{"formula": "GeO₆Si₂", "sg": "C2", "case": "ε_[100] = -1.5%, uniaxial", "xc": "GGA-PBE", "remark": "doubtful", "hole eff. mass (directional harmonic avg.) [m_0]": 3.640}